{"compound": "Mg₄Co₂GeO₈", "space_group": "I4/mmm, tetragonal", "method": "hybrid DFT (HSE06)", "net magnetic moment [μB/atom]": 0.00}
{"compound": "MgInI₄", "space_group": "P222, orthorhombic", "method": "r²SCAN+rVV10", "net magnetic moment [μB/atom]": 0.00}
{"compound": "Li₂Cr₂Si₂O₁₁", "space_group": "R3, rhombohedral", "method": "DFT (r2SCAN)", "net magnetic moment [μB/atom]": 0.00}
{"compound": "LiOH·2H₂O", "space_group": "Pm, monoclinic", "method": "DFT-PBE", "net magnetic moment [μB/atom]": 0.00}
{"compound": "Ba₅As₂Te₂", "space_group": "C2/m, monoclinic", "method": "DFT (r2SCAN)", "net magnetic moment [μB/atom]": 0.00}
{"compound": "MoSi2N4", "space_group": "P63/mmc", "method": "r²SCAN+D4", "net magnetic moment [μB/atom]": 0.00}
{"compound": "CsCuH₂", "space_group": "I4/mcm, tetragonal", "method": "DFT (r2SCAN)", "net magnetic moment [μB/atom]": 0.00}
{"compound": "BaZnSbF", "space_group": "P4/nmm, tetragonal", "method": "DFT (r2SCAN)", "net magnetic moment [μB/atom]": 0.00}
{"compound": "Li₂BeH(NH₂)₃", "space_group": "P1, triclinic", "method": "hybrid DFT (HSE06)", "net magnetic moment [μB/atom]": 0.00}
{"compound": "Rb₃Co₂O₅", "space_group": "Cmc2₁, orthorhombic", "method": "r²SCAN+U", "net magnetic moment [μB/atom]": 0.10}
{"compound": "SrFe₂P₄", "space_group": "I4/mmm, tetragonal", "method": "DFT-PBE", "net magnetic moment [μB/atom]": 0.00}
{"compound": "double perovskite Ba₂MgUO₆", "method": "DFT (r2SCAN)", "net magnetic moment [μB/atom]": 0.00}
{"compound": "BaCrSe₃", "space_group": "P6₃/mmc, hexagonal", "method": "r²SCAN+rVV10", "net magnetic moment [μB/atom]": 0.00}
{"compound": "LuOsGe", "space_group": "P-62m", "method": "DFT (r2SCAN)", "net magnetic moment [μB/atom]": 0.00}
{"compound": "V2NiC2", "space_group": "I4/mmm", "method": "DFT (r2SCAN)", "net magnetic moment [μB/atom]": 0.00}
{"compound": "Fe₃VO₆", "space_group": "R3̄, rhombohedral", "method": "r²SCAN+U", "net magnetic moment [μB/atom]": 0.30}
{"compound": "PbFeO₂F", "space_group": "P4mm, tetragonal", "method": "DFT-PBE", "net magnetic moment [μB/atom]": 0.00}
{"compound": "MnFeGe", "space_group": "Pnma, orthorhombic", "method": "DFT (r2SCAN)", "net magnetic moment [μB/atom]": 1.80}
{"compound": "Hg3Te2I2", "space_group": "Imma", "method": "r²SCAN+D3", "net magnetic moment [μB/atom]": 0.00}
{"compound": "Pb₂MnWO₆", "space_group": "R3̄, rhombohedral", "method": "r²SCAN+U", "net magnetic moment [μB/atom]": 0.00}
{"compound": "AgCoCl₃", "space_group": "P3m1, trigonal", "method": "r²SCAN+rVV10", "remark": "the magnetic order is undecided", "net magnetic moment [μB/atom]": 0.60}
{"compound": "SrSeO3", "space_group": "Pnma", "method": "DFT (r2SCAN)", "net magnetic moment [μB/atom]": 0.00}
{"compound": "CuIn₅Te₈", "space_group": "P4̄2m, tetragonal", "method": "r²SCAN+rVV10", "net magnetic moment [μB/atom]": 0.00}
{"compound": "La(SO4)I", "space_group": "P-1", "method": "BEEF-vdW", "net magnetic moment [μB/atom]": 0.00}
{"compound": "HfNbIr2Si2", "space_group": "P21/m", "method": "DFT (r2SCAN)", "net magnetic moment [μB/atom]": 0.00}
{"compound": "PtCd₃Zn", "space_group": "P2₁3, cubic", "method": "r²SCAN+rVV10", "net magnetic moment [μB/atom]": 0.00}
{"compound": "BaAuPb", "space_group": "P-62m", "method": "DFT-PBE", "net magnetic moment [μB/atom]": 0.00}
{"compound": "Sr₂AsH", "space_group": "R3̄m, rhombohedral", "method": "DFT-PBE", "net magnetic moment [μB/atom]": 0.00}
{"compound": "KCl₃", "space_group": "R3̄m, rhombohedral", "method": "DFT (r2SCAN)", "net magnetic moment [μB/atom]": 0.00}
{"compound": "Ba₃Be₂Si₂O₉", "space_group": "C2, monoclinic", "method": "DFT (r2SCAN)", "net magnetic moment [μB/atom]": 0.00}
{"compound": "MgAg₂Sn", "space_group": "Fm3̄m, cubic", "method": "DFT (r2SCAN)", "net magnetic moment [μB/atom]": 0.00}
{"compound": "NaEuCl₃", "space_group": "Cmcm, orthorhombic", "method": "r²SCAN+rVV10", "remark": "the magnetic order is undecided", "net magnetic moment [μB/atom]": 1.40}